With HSE06, we obtain for Sn_{Se} in Se1 Zn1 (remark: the host's gap may be too narrow) a transition level above valence band (+4/+3) of 0.41 eV, a transition level below conduction band (+4/+3) of 2.01 eV, a transition level above valence band (+3/+1) of 0.47 eV, a transition level below conduction band (+3/+1) of 1.95 eV, a transition level above valence band (+1/0) of 0.99 eV and a transition level below conduction band (+1/0) of 1.43 eV.